At the r2SCAN level, the oxygen vacancy complexed with hydrogen in the vicinity of the interface of amorphous Al2O3 with bixbyite-type In2O3(001) (1.2 Å from interface 1 on the amorphous Al2O3 side) (remark: one site in one model; shallow levels aren't counted; the passivant doesn't stay bonded at the defect; includes a wider rearrangement of the stack; its depth differs with its charge) shows a stable defect charge q over the entire band gap of bixbyite-type In2O3 of 3 e.